Calculated properties

* PbSn [Pmma, No. 51], (100) surface, 11.9 Å film: PET-OMat-S (machine-learned potential) surface formation energy 0.36 J/m²
* CdCl6Ge [R3, No. 146], sheet, 2 layers: r2SCAN+rVV10 (remark: doubtful) electron affinity (EA) 5.19 eV